Computed values

With r2SCAN+U, we obtain for double perovskite NaLaFeWO$_6$ a per-atom electron population of the occupied W(5d) states of 3.0, a normalized first moment of the occupied W 5d projected density of states about the VBM of -5.99 eV, a per-atom electron population of the occupied O(2p) states of 4.9 and a normalized first moment of the occupied O 2p projected density of states about the VBM of -4.06 eV.